Calculated properties

We ran transition-state theory on rev-vdW-DF2//r2SCAN+rVV10 on the reaction O-H* + MoO2Br2 → O-MoO2Br* + HBr on disordered RuO$_{2}$ layer on Ru(0001), with 3.8 OH per nm² (a model of ruthenium's native oxide) (1.57 nm² cell, gas at 10 Pa) (remark: not checked against measurements; its electronic state is in doubt; one patch of a glass that a learned potential made; the product isn't quite the equation's) and found that its Arrhenius-form activation energy for release of the gaseous product from the surface at 250 °C is 0.48 eV and its log10 k in s⁻¹ for the product desorption step at 250 °C is 10.1.

When the reaction C12H28NSi* + H2 → SiMe2(nOct)(NMe2) + H* at a full inhibitor layer of (dimethylamino)dimethyl(octyl)silane (bound by SiMe2(nOct)(NMe2) → SiC12H28N* + ½ H2; 1.1 per nm²) on pristine (100) surface of TiN (1.78 nm² cell, gas at 10 Pa) is calculated with transition-state theory on rev-vdW-DF2//r2SCAN+rVV10 (remark: r2SCAN+rVV10 missed its lab check on layers' densities and losses; the reference surface relaxed to a lower form), the Arrhenius-form activation energy for release of the gaseous product from the surface at 250 °C is 1.81 eV and the log10 k in s⁻¹ for the product desorption step at 250 °C is 3.3.

When the reaction C10H23Si* + H2 → C10H24Si + H* at a full inhibitor layer of (dimethylamino)dimethyl(octyl)silane (bound by SiMe2(nOct)(NMe2) + H* → SiC10H23* + C2H7N; 0.7 per nm²) on model SiOCH: methylated a-SiO$_{2}$, 2.8 Si-CH$_{3}$ nm⁻², 1.4 OH nm⁻² (1.45 nm² cell, gas at 10 Pa) is calculated with transition-state theory on r2SCAN+rVV10 (remark: this method missed its lab check on layers' densities and losses; one patch of a glass that a learned potential made; the slab may have a lower form), the Arrhenius-form activation energy for release of the gaseous product from the surface at 250 °C is 0.77 eV, the log10 of the pre-exponential factor for product desorption in s⁻¹ at 250 °C is 18.4 and the log10 k in s⁻¹ for the product desorption step at 250 °C is 11.0.

When the reaction [C6H6N]* + LaCp3 → C5H5* + [C6H6N]La(C5H5)2 (LaCp3 = tris(cyclopentadienyl)lanthanum) at a full inhibitor layer of aniline (bound by aniline + OH* → C6H6N* + H2O; 4.2 per nm²) on a-HfO$_{2}$ with an OH site density of 6.7 sites/nm² (1.19 nm² cell, gas at 10 Pa) is calculated with transition-state theory on ωB97M-V//r2SCAN+rVV10 (remark: not checked against measurements; one patch of a glass that a learned potential made; with estimated vibrations), the Arrhenius-form activation energy for release of the gaseous product from the surface at 250 °C is 1.67 eV and the log10 k in s⁻¹ for the product desorption step at 250 °C is 3.5.

We ran transition-state theory on optB88-vdW//r2SCAN+rVV10 on the reaction C4H7O2* + H2O → nPrCOOH + OH* at a full inhibitor layer of butanoic acid (bound by nPrCOOH + NH2* → C4H7O2* + NH3; 4.3 per nm²) on amorphous Si3N4 with 4.3 NH2 and 4.3 NH per nm² (1.16 nm² cell, gas at 10 Pa) (remark: r2SCAN+rVV10 missed its lab check on layers' densities and losses; its edge-sharing tetrahedra may be unusually reactive; one patch of a glass that a learned potential made; the slab has a lower form; with estimated vibrations) and found that its Arrhenius-form activation energy for release of the gaseous product from the surface at 250 °C is 0.66 eV and its log10 k in s⁻¹ for the product desorption step at 250 °C is 11.3.

When the reaction Ru(EtCp)* + H2 → RuH* + EtCpH on amorphous Ta2O5 with 4.7 OH per nm², carrying the product of O-H* + Ru(EtCp)(NC4H4) → O-Ru(EtCp)* + pyrrole (1.27 nm² cell, gas at 10 Pa) is calculated with transition-state theory on optB88-vdW//r2SCAN+rVV10 (remark: not checked against measurements; one patch of a glass that a learned potential made; the slab has a lower form), the Arrhenius-form activation energy for release of the gaseous product from the surface at 250 °C is 2.07 eV and the log10 k in s⁻¹ for the product desorption step at 250 °C is -1.1.

When the reaction Mo(PhEt)(PhEt·H)* + H2 → MoH(PhEt)* + PhEt·H2 on O-Mo(PhEt)(PhEt·H)*-modified a-TiO$_{2}$ (4.1 OH per square nanometre), the chemisorbed product of O-H* + Mo(PhEt)2 → O-Mo(PhEt)(PhEt·H)* (1.46 nm² cell, gas at 10 Pa) is calculated with transition-state theory on rev-vdW-DF2//r2SCAN+rVV10 (remark: not checked against measurements; one patch of a glass that a learned potential made; other bonds change too; the precursor's own reaction is doubtful), the Arrhenius-form activation energy for release of the gaseous product from the surface at 250 °C is 0.68 eV and the log10 k in s⁻¹ for the product desorption step at 250 °C is 12.5.

We ran transition-state theory on rev-vdW-DF2//r2SCAN+rVV10 on the reaction MoOCl(μ-O)* + H2 → MoHO(μ-O)* + HCl on Si(100)-(2×1), with one H on each dimer atom, carrying the product of Si-H* + MoO2Cl2 → Si-MoO2Cl* + HCl (with one of its O inserted into a bond of the surface) (1.18 nm² cell, gas at 10 Pa) (remark: not checked against measurements; the precursor's own reaction is doubtful) and found that its Arrhenius-form activation energy for release of the gaseous product from the surface at 250 °C is 0.62 eV and its log10 k in s⁻¹ for the product desorption step at 250 °C is 10.2.